| formula | case | functional | remark | result |
|---|---|---|---|---|
| hexagonal InN (P63mc) with Te substituting for 6.25% of the N atoms (2.0×10²¹ cm⁻³) | periodic dopants in charge state q = 0, undoped lattice parameters from r2SCAN, w/o SOC | LAK on r2SCAN geometries | the same calculation in HSE06 missed its lab check | m$_{opt}$,∥c (undoped host, RBA, matched electron concentration) 0.532 mₑ; rigid-band optical mass m*$_{opt}$ perpendicular to c of the undoped crystal at matched electron density 0.569 mₑ |
| Te-doped InN (P63mc, 1.39% of N sites substituted, 4.5×10²⁰ cm⁻³) | periodic dopants in charge state q = 0, undoped lattice parameters from r2SCAN, w/o SOC | TASK on r2SCAN geometries | the same calculation in HSE06 missed its lab check | m$_{opt}$,∥c (undoped host, RBA, matched electron concentration) 0.288 mₑ; rigid-band optical mass m*$_{opt}$ perpendicular to c of the undoped crystal at matched electron density 0.318 mₑ |
| Be-substituted Si$_3$Ge (P-4m2, 2.08% of Si atoms replaced, dopant density 7.5×10²⁰ cm⁻³) | long-range-ordered alloy, q = 0 dopant with periodic images, nearest neighbors 2 Si and 2 Ge, r2SCAN lattice of the undoped host, site point group mm2, no SOC | r2SCAN meta-GGA | the same calculation in HSE06 missed its lab check; another form is close in energy, and other methods may prefer it | m$_{opt}$,c of the pristine host under rigid-band hole doping to the same carrier concentration 0.374 mₑ; Drude optical mass transverse to c for the rigid valence bands of the undoped host with the same number of holes 0.373 mₑ |
| 2H-phase MoTe$_2$ (P63/mmc) with 1.56% As-for-Te substitution (dopant concentration 4.1×10²⁰ cm⁻³) | bulk layered structure, periodically repeated neutral impurities, r2SCAN+rVV10 lattice of the pure host, spin-orbit coupling not included | LAK on r2SCAN+rVV10 geometries | the same calculation in HSE06 missed its lab check | m$_{opt}$,c of the pristine host under rigid-band hole doping to the same carrier concentration 1.81 mₑ; Drude optical mass transverse to c for the rigid valence bands of the undoped host with the same number of holes 0.965 mₑ |
| Nb-doped ZnO (P63mc, 1.39% of Zn sites substituted, 5.9×10²⁰ cm⁻³) | periodic charge-neutral dopants, lattice of the undoped crystal from r2SCAN, site point group m, no spin-orbit coupling | TASK on r2SCAN geometries | the same calculation in HSE06 missed its lab check; another form is close in energy, and other methods may prefer it | m$_{opt}$,∥c (undoped host, RBA, matched electron concentration) 0.447 mₑ; rigid-band optical mass m*$_{opt}$ perpendicular to c of the undoped crystal at matched electron density 0.467 mₑ |
| wurtzite CdS (P63mc) with Al on 6.25% of the Cd sites (1.2×10²¹ cm⁻³) | periodic array of neutral dopants, at the undoped r2SCAN+rVV10 lattice, no spin-orbit coupling | TASK on r2SCAN geometries | the same calculation in HSE06 missed its lab check | m$_{opt}$,∥c (undoped host, RBA, matched electron concentration) 0.495 mₑ; rigid-band optical mass m*$_{opt}$ perpendicular to c of the undoped crystal at matched electron density 0.549 mₑ |
| Ga-doped Zn$_2$SnO$_4$ (P$_{4122}$) with 3.12% of the Zn sites substituted (7.7×10²⁰ cm⁻³) | r2SCAN cell dimensions of the dopant-free crystal, periodic neutral dopants on 6-coordinate sites with O ligands, local point group 2, spin-orbit effects excluded | LAK on r2SCAN geometries | the same calculation in HSE06 missed its lab check; another form is close in energy, and other methods may prefer it | m$_{opt}$,∥c (undoped host, RBA, matched electron concentration) 0.403 mₑ; rigid-band optical mass m*$_{opt}$ perpendicular to c of the undoped crystal at matched electron density 0.398 mₑ |